With DFT (r2SCAN), we obtain for CsLi(NH<sub>2</sub>)<sub>2</sub> [P6<sub>2</sub>22, #180] (remark: signs depend on the cell's orientation) an e14 coefficient of -0.34 C/m².

With DFT (r2SCAN), we obtain for Ga<sub>3</sub>SiCN<sub>3</sub> [Pm, #6] (remark: signs depend on the cell's orientation) an e31 coefficient of -0.05 C/m², an e32 coefficient of -0.17 C/m², an e33 coefficient of -0.07 C/m² and an e35 coefficient of -0.26 C/m².

With r²SCAN+rVV10 and HSE06, we obtain for KGdGeS<sub>4</sub> [P2<sub>1</sub>, #4] (remark: signs depend on the cell's orientation) an e34 coefficient of -0.06 C/m² and an e36 coefficient of 0.03 C/m².

Calculations on TiV<sub>3</sub>O<sub>8</sub> [Cc, #9] with r²SCAN+U and HSE06 (remark: signs depend on the cell's orientation) yield an e11 coefficient of 0.25 C/m², an e12 coefficient of 0.25 C/m², an e13 coefficient of 0.03 C/m², an e15 coefficient of 0.18 C/m², an e24 coefficient of -0.03 C/m² and an e26 coefficient of -0.07 C/m².